- B on Si's site with added H near the interface of HfO2/SiO2 on Si0.75Ge0.25(001) strained to Si, 3.1 Å into the Si0.75Ge0.25 from interface 1, its upper (001) face against SiO2: HSE06 hybrid DFT (remark: one site in one model; not checked against measurements) binding energy (positive if bound) relative to interstitial H 6.6 Å into the Si0.75Ge0.25 (Fermi level at the VBM of Si0.75Ge0.25) 0.98 eV, binding energy (positive if bound) relative to interstitial H 6.6 Å into the Si0.75Ge0.25 (Fermi level at mid-gap of Si0.75Ge0.25) 0.98 eV, binding energy (positive if bound) relative to interstitial H 6.6 Å into the Si0.75Ge0.25 (Fermi level at the CBM of Si0.75Ge0.25) 0.15 eV
- amorphous form of InGaZnO4, In atom (with a share of the trapped electrons; neighbours O at 2.09, 2.10, 2.23 and 2.37 Å; nearest metal In at 2.81 Å; 1.96 Å from the defect) at an O vacancy (charge 0; the missing O was bonded to 2 In and 1 Zn; nearest metals In at 1.7 Å, In at 2.0 Å, Zn at 2.6 Å, Ga at 3.4 Å and Ga at 3.7 Å): r2SCAN meta-GGA (remark: a learned potential made the glass) change in atomic-sphere s occupancy Δns (same atom, with the defect minus without) 0.07
- RuCp2 adsorbed on chlorinated monoclinic HfO2(-111), with 2.3 terminal Cl and 6.9 bridging Cl per nm², adsorbed without dissociation, 0.76/nm²: RPBE-D3//r2SCAN+rVV10 (remark: not checked against measurements) energy of adsorption, negative when adsorption is favorable -0.44 eV
- low-density a-SiO2, reaction Si-O + H2O → Si-OH + H-O of one molecule with one Si-O bond, attack on the Si of an SiO4 unit at one 1.63 Å bond chosen for a low saddle point, leaving O shared by 2 Si with a bridging angle of 125°: r2SCAN+rVV10 (remark: not checked against measurements; the glass is a bond-switching model) pre-reactive complex energy relative to the separated reactants (free molecule and empty glass) -0.56 eV
- antiparallel bilayer of MoSe2 in AbA CbC stacking, sites labeled bottom to top, uppercase for anions and lowercase for cations: RPA@PBEsol on r2SCAN+rVV10 geometries (remark: not checked against measurements; sensitive to the layer spacing, which this method didn't relax) energy measured from that of the AbA BaB registry 20.70 meV per unit cell
- CH3CH(CH2)NCHCHNCH(CH3)CH3* -> CH3CH(CH3)NCHCHNC(CH2)CH3* + H* on δ-Ni2Si(100) with Ni termination, in the b < a < c setting: harmonic transition-state theory on r2SCAN+rVV10//rev-vdW-DF2 (remark: the same calculation in rev-vdW-DF2 missed its lab check on barriers) log10 k_fwd (s⁻¹) at 200 °C 7.9, log10 k_fwd (s⁻¹) at 300 °C 8.7, log10 k_fwd (s⁻¹) at 400 °C 9.3, log10 of the reverse reaction rate per site in s⁻¹ at unit coverages and 300 °C 4.0
- tetragonal GeO2, interstitial P atom (P_i), in the lowest-lying minimum on its diffusion path: DFT (PBEsol) (remark: not checked against measurements) relaxation volume for q = +3, EF at the VBM 21.8 Å3, Ω_rel for q = +3 with EF at the conduction-band minimum 46.5 Å3
- Mo (space group Im-3m), B migration by the interstitial mechanism: r2SCAN+rVV10 + harmonic transition-state theory on rescaled r2SCAN geometries and vibrations (remark: the same calculation in r2SCAN missed its lab check on diffusivities) log₁₀ D (D in m²/s) at 100 °C -23.8, log₁₀ D (D in m²/s) at 400 °C -16.1, log₁₀ D (D in m²/s) at 800 °C -12.6, effective activation energy of diffusivity, −kB d(ln D)/d(1/T), at 400 °C 1.28 eV, base-10 logarithm of the Arrhenius prefactor for diffusion in m²/s at 400 °C -6.6
- indium gallium oxide (amorphous, 3 In per 1 Ga), O atom (bonded to 3 In and 1 Ga at 1.87 to 2.51 Å), defect-free, melt-quenched sample 1: r2SCAN with semicore states (remark: such values missed their lab check; a learned potential made the glass) ¹⁷O NMR quadrupolar coupling parameter C_Q -3.26 MHz
- single gas-phase pair of neutral Ag and Lu atoms, lowest electronic state found, head-on collision, vs. center-of-mass energy: scalar-relativistic MP2 (remark: not checked against measurements) turning-point distance for a collision energy of 1 eV 1.983 Å, turning-point distance for a collision energy of 3 eV 1.874 Å, turning-point distance for a collision energy of 10 eV 1.674 Å, turning-point distance for a collision energy of 30 eV 1.445 Å, turning-point distance for a collision energy of 100 eV 1.177 Å, turning-point distance for a collision energy of 300 eV 0.947 Å
- tetragonal TaTe4 (space group P4/mcc), geometry optimized at the r²SCAN level: PBEsol + Boltzmann transport with a constant mean free path (remark: the same calculation in r2SCAN missed its lab check; without dispersion, so weakly bound layers or chains may lie too far apart; so anisotropic that a polycrystal's value can lie far from the mean) nH(295 K) from the magnitude of the mean Hall coefficient 0.444 ×10²² cm⁻³, Hall mobility at 295 K normalized to a 1 nm mean free path 3.33 cm2/V·s
- the gas-phase protolysis Rh(Me-amd)(CO)2 + HCl → RhCl(CO)2 + HMe-amd, HMe-amd: N,N'-dimethylacetamidine, Me-amd: N,N'-dimethylacetamidinate: ωB97M-V//ωB97X-D3(BJ) ratio of the Eckart tunneling-corrected to the uncorrected rate constant for the highest TS at 100 °C 1, ratio of the Eckart tunneling-corrected to the uncorrected rate constant for the highest TS at 200 °C 1, ratio of the Eckart tunneling-corrected to the uncorrected rate constant for the highest TS at 300 °C 1, ratio of the Eckart tunneling-corrected to the uncorrected rate constant for the highest TS at 400 °C 1
- polar tetragonal (P4mm) BaTiO3(001) slab between the (001) faces of two short-circuited platinum electrodes, 17 cation planes thick, ending in TiO2, at -3% biaxial strain, fcc Pt strained to fit the film, abrupt single-domain model, planes counted from the interface that the polarization points away from: r2SCAN+rVV10 (remark: not checked against measurements) mean Bader charge per cation in cation plane 13 2.27 e, mean Bader charge per cation in cation plane 14 1.56 e, mean Bader charge per cation in cation plane 15 2.27 e, mean Bader charge per cation in cation plane 16 1.55 e, mean Bader charge per cation in cation plane 17 2.12 e
- gas-phase association complex of HN(CH3)2 and cyclo-(NHSiH2NHSiH2) preceding formation of CH3N(CH3)SiH2NHSiH2NH2, singlet; second reactant: a molecular model of a silazane ring of two Si; surface modeled: silicon nitride: ωB97X-D3(BJ) Si-N internuclear distance for the bond formed in going from reactants to products 2.28 Å, MBO(Si–N) for the bond formed during the reaction 0.31
- entrance-channel complex of the gas-phase MoCl5 + Si(NH2)4 → Mo(NHSi(NH2)3)Cl4 + HCl reaction, doublet; second reactant: a molecular model of an amino group; surface modeled: silicon nitride: PW6B95-D3(BJ)//ωB97X-D3(BJ) (remark: not checked against measurements) 298 K enthalpy referenced to the isolated reactants -114.3 kJ mol⁻¹
- gas-phase dissociative electron attachment e⁻ + BMe3(OH2) → BMe2(OH2) + CH3⁻: r2SCAN-D4//ωB97X-D3(BJ) (remark: not checked against measurements) 0 K thermochemical threshold energy 4.03 eV